CaBe2As2 (P-3m1), uniaxial strain ε = -2% along [0001]; PET-OMAD-S+D3(BJ) (machine-learned potential); E_strained − E_unstrained 2.992 meV/atom; σ (uniaxial, tension positive) -2.830 GPa